DFT results

r2SCAN run on Ta2Nb (I4/mmm) finished: electronic density of states N(EF) with SO coupling = 1.30 per eV per atom, E_coh with spin-orbit coupling = 7.13 eV/atom
r2SCAN run on La5NiSn2 (Pbam) finished: electronic density of states N(EF) with SO coupling = 0.68 per eV per atom
r2SCAN run on As (arsenic) (Im-3m) finished: DOS(EF) = 0.52 per eV per atom
r2SCAN+rVV10 run on C4H5N3O5 (Cmc21) finished: energy above the convex hull = 207 meV/atom, E_coh per atom = 4.80 eV/atom, mass per unit volume = 1.87 g cm⁻³
r2SCAN run on Sr2Pt4InSn3 (P-4m2) finished: calculated SOC-corrected band gap = 0.00 eV
r2SCAN run on YScRhPt (P4mm) finished: bare Drude plasma energy = 5.75 eV, unscreened plasma energy (minimum over polarisation directions) = 5.42 eV, lowest bulk plasmon energy = 11.56 eV, plasmonic quality factor −ε1/ε2 at 633 nm = 0.62, solar energy absorption of an opaque layer = 38 %, daylight transmission at 10 nm thickness = 44 %
r2SCAN run on LaRu2Ga3 (Cmcm) finished: unsigned quadrupole coupling constant (QCC) of Ru = 89.7 MHz, highest Ru NQR frequency = 25.9 MHz
r2SCAN+U run on Fe3TeO8 (P2) finished: conduction-band density-of-states effective mass = 0.62 mₑ, electron effective density of states (Nc) at room temperature = 1.2e+19 cm⁻³, energy separation to the next conduction band of the same spin = 2.41 eV, energy of the opposite-spin conduction band minimum above the CBM = 1.64 eV, hole effective mass mp* = 1.4 mₑ, density of states effective mass of holes = 2.3 mₑ
r2SCAN run on Np4PuS5 (I4/m) finished: net magnetic moment μ = 0.00 Bohr magnetons per atom
r2SCAN run on TlHgO(PO4) (C2/c) finished: me*[010] = 0.30 mₑ, me* (7° from [001]) = 0.37 mₑ, effective electron mass at 7° to the a* axis = 0.45 mₑ
r2SCAN run on CaZn2AlSi (I-4m2) finished: principal component of the electric field gradient at the silicon site = -2.04 ×10²¹ V/m², Si-site field-gradient asymmetry parameter = 0.00
HSE06 run on Rb3LaU2Se6 (C2/m) finished: calculated lowest direct bandgap = 1.05 eV
r2SCAN+U run on Fe3O2F4 (C2) finished: net magnetic moment μ = 0.11 Bohr magnetons per atom
r2SCAN run on LiAmSe2 (R-3m) finished: mean atoms-in-molecules (AIM) basin volume for Li = 4.2 Å³, mean atoms-in-molecules (AIM) basin volume for Am = 20.9 Å³, mean atoms-in-molecules (AIM) basin volume for Se = 35.8 Å³
r2SCAN run on CaAgGa2Al2 (P-3m1) finished: average Ca Bader charge = 1.34 e, average Ag Bader charge = -0.61 e, average Ga Bader charge = -1.43 e, average Al Bader charge = 1.06 e
r2SCAN run on Rh3ZnIn2 (P4/mmm) finished: ε1 at 633 nm = -0.33, imaginary part of the dielectric constant at a wavelength of 633 nm = 20
r2SCAN run on Sc2CrCo3 (P63/mmc) finished: scandium 3d density of states at the Fermi energy per eV per scandium atom = 0.61, chromium 3d density of states at the Fermi energy per eV per chromium atom = 0.75, cobalt 3d density of states at the Fermi energy per eV per cobalt atom = 0.65
r2SCAN run on Cu5Ag2 (I4/mmm) finished: calculated E_gap = 0.00 eV
r2SCAN+rVV10 shifted to the HSE06 gap run on C16H13ClN2S (P-1) finished: calculated absorption edge offset above Eg = 0.03 eV, photon energy at which the direct absorption coefficient reaches 10 μm⁻¹ = 2.51 eV, α_dir(589 nm) = 0.00 per μm, ideal solar cell efficiency η (thickness L = 0.5 μm, direct absorption) = 12.0 %
r2SCAN run on Pd7CuSb2 (I4/mmm) finished: lightness in the CIE L*a*b* color space = 80, CIELAB a* = 0.00, CIELAB yellow-blue coordinate b* = 4, CIE 1976 a,b chroma = 4
HSE06 run on TiSeO3F2 (P21/c) finished: calculated E_gap = 4.44 eV
r2SCAN+rVV10 run on Li(H2Se)(SeH) (C2/m) finished: calculated lowest direct bandgap = 3.67 eV
r2SCAN run on Zn3FeCr8Se16 (R3m) finished: effective mass of electrons in the (001) plane = 1.0 mₑ, effective mass of electrons along the crystallographic c axis = 1.4 mₑ
r2SCAN run on Ra2CmF8 (C2/m) finished: hole effective mass along b = 7.1 mₑ, hole mass along an axis tilted 9° from [10−1] = 9.4 mₑ, hole effective mass mh* at 25° from the (001) normal = 11 mₑ